Computed values

Crystal, System, Theory, Remark, Electron barrier change ΔΦn upon polarization switching (away from the electrode minus toward it) [eV]
short-circuited TiN(111)/Hf0.5Zr0.5O2(001)/TiN(111) capacitor with a polar Pca2_1 film and Ti-terminated electrodes, "8 cation planes thick, ordered alloy, rock-salt TiN strained to fit the film, abrupt single-domain model, polarization counted from cubic fluorite, with 1/2 H added for each outermost cation at its top interface, at the top electrode", PBEsol on r2SCAN+rVV10 geometries, the same calculation in r2SCAN+rVV10 missed its lab check; includes any change in the interface's bonding, -0.41